Simulation summary

According to r2SCAN meta-GGA, Ag3AuS2 in R-3m, No. 166 has a magnetic moment of 0.00 μB/atom.